When the reactant complex (RC) of the oxidative addition MoI4(g) + SiH4(g) → MoH(SiH3)I4(g) (S = 1) is calculated with PBE0-D3(BJ)//ωB97X-D3(BJ) (remark: not checked against measurements), the H(298 K) − ΣH(free reactants, 298 K) is -6.9 kJ mol⁻¹.
We ran ωB97M-V//ωB97X-D3(BJ) on the intermediate complex on the reactant side of the transition state for the gas-phase insertion InF3 + SiCl2 → In(SiCl2F)F2 (total electron spin 0) (remark: not checked against measurements) and found that its H(298 K) − ΣH(free reactants, 298 K) is -162.4 kJ mol⁻¹.
When the MoCl5···cyclo[OSiH2OSiH2OSiH2] reactant complex leading to Mo(OSiH2OSiH2OSiH2Cl)Cl4 in the gas phase (doublet; second reactant: a molecular model of a siloxane ring of three Si; surface modeled: silica) is calculated with ωB97M-V//ωB97X-D3(BJ) (remark: not checked against measurements), the H(298 K) − ΣH(free reactants, 298 K) is -40.9 kJ mol⁻¹.
When the reactant complex (RC) of the oxidative addition IrCl(CO)2(g) + SiH2Cl2(g) → IrH(SiHCl2)Cl(CO)2(g) (total electron spin 0) is calculated with PW6B95-D3(BJ)//ωB97X-D3(BJ) (remark: not checked against measurements), the H(298 K) − ΣH(free reactants, 298 K) is -66.6 kJ mol⁻¹.
When the reactant complex (RC) of the protolysis Zn(C2H5)2(g) + CH3OH(g) → Zn(C2H5)(CH3O)(g) + C2H6(g) (total electron spin 0) is calculated with r2SCAN-D4//ωB97X-D3(BJ) (remark: not checked against measurements), the H(298 K) − ΣH(free reactants, 298 K) is -31.2 kJ mol⁻¹.
When the PtHCl(CO)2···Al(CH3)2Cl product complex formed by gas-phase ligand exchange between PtCl2(CO)2 and AlH(CH3)2 (total electron spin 0) is calculated with PBE0-D3(BJ)//ωB97X-D3(BJ) (remark: not checked against measurements), the H(298 K) − ΣH(free reactants, 298 K) is -218.5 kJ mol⁻¹.
We ran ωB97M-V//ωB97X-D3(BJ) (ωB97X-V for some structures) on an intermediate minimum on the potential energy surface for the gas-phase ligand exchange MoOCl4 + AlH(CH3)2 → MoH(O)Cl3 + Al(CH3)2Cl (S = 0, new bonds formed and old bonds not yet broken) (remark: not checked against measurements) and found that its H(298 K) − ΣH(free reactants, 298 K) is -111.2 kJ mol⁻¹.
When the reactant complex of the gas-phase oxidative addition Ru(cymene) + SiH2Cl2 → RuH(SiHCl2)(cymene) (triplet; cymene: p-cymene) is calculated with PBE0-D3(BJ)//ωB97X-D3(BJ) (ωB97X-V for some structures) (remark: not checked against measurements), the H(298 K) − ΣH(free reactants, 298 K) is -20.8 kJ mol⁻¹.
When the product complex of the gas-phase ligand exchange Rh(acac)(cod) + Al(CH3)3 → Rh(CH3)(cod) + Al(acac)(CH3)2 (singlet; acac: acetylacetonate, cod: 1,5-cyclooctadiene) is calculated with PBE0-D3(BJ)//ωB97X-D3(BJ) (remark: not checked against measurements), the H(298 K) − ΣH(free reactants, 298 K) is -157.3 kJ mol⁻¹.
When the reactant complex of the gas-phase oxidative addition Ir(MeCp) + SiH2Cl2 → IrH(SiHCl2)(MeCp) (S = 1) is calculated with PW6B95-D3(BJ)//ωB97X-D3(BJ) (remark: not checked against measurements; strong spin-orbit coupling is left out), the H(298 K) − ΣH(free reactants, 298 K) is -115.4 kJ mol⁻¹.
We ran ωB97M-V//ωB97X-D3(BJ) on the product complex of the gas-phase reaction Si(OCH3)3(CH2CH2CH3) + HOSiH2OSiH2OH → Si(OCH3)2(CH2CH2CH3)(OSiH2OSiH2OH) + CH3OH (singlet; second reactant: a molecular model of a pair of neighbouring silanols; surface modeled: silica) (remark: not checked against measurements) and found that its H(298 K) − ΣH(free reactants, 298 K) is -77.4 kJ mol⁻¹.
When the reactant complex of the gas-phase ligand exchange PtF6 + BH3 → PtHF5 + BH2F (triplet) is calculated with ωB97M-V//ωB97X-D3(BJ) (remark: not checked against measurements; strong spin-orbit coupling is left out), the H(298 K) − ΣH(free reactants, 298 K) is -236.3 kJ mol⁻¹.